formula & symmetry & case & method & remark & result \\
\hline
bare Mo(110) surface & - & surface Mo atom (bonded to 10 Mo, and to C and Hf of the adsorbate; level with the adsorbate-free surface's top heavy atom; one of 2 alike) beside intact adsorbed HfCp2Me2, θ = 0.89 nm⁻² & r²SCAN on r²SCAN+rVV10 geometries & partly dissociated, with a bond stretched by over 18%; at best metastable, as a reacted form is lower & Bader charge of Mo (ground state) 0.02 e; Bader charge of Mo (with the core hole, counting its charge) -0.45 e; range of the initial-state Mo 3d5/2 shifts over the like atoms (highest less lowest) 0.09 eV \\
molybdenite (MoS2) & P63/mmc & nitrogen dopant on a sulfur site adjacent to the hydrogen interstitial (N(S)–H(i)), 2H, expt. lattice, 0 charge state & DFT (r2SCAN) & - & Bader charge of Mo (mean over 3 atoms 2.4 Å from the defect's centre) 1.37 e; Bader charge of S (mean over 6 atoms 3.1 Å from the defect's centre) -0.64 e; Bader charge of S (one atom 3.2 Å from the defect's centre) -0.61 e; Bader charge of S (mean over 3 atoms 3.5 Å from the defect's centre) -0.65 e; Bader charge of Mo (one atom 4.0 Å from the defect's centre) 1.26 e \\
TaN & P-6m2 & molybdenum dopant on a tantalum site (Mo(Ta)) & DFT (r2SCAN) & - & Bader charge of Mo 1.12 e; magnetic moment of Mo 0.0 μB; relaxation volume -1.7 Å³; shortest Mo-N distance 2.22 Å; shortest Mo-Ta distance 2.87 Å \\
isolated Mo atom on free-standing monolayer 1H-MoS2 with one ring bounded by three vacant S columns & - & at its landing site & r²SCAN+rVV10 & - & Bader charge of Mo 0.29 e; Hirshfeld moment of Mo 0.00 μB; net spin moment 0 μB; shortest Mo-Mo distance 2.44 Å; shortest Mo-S distance 2.58 Å \\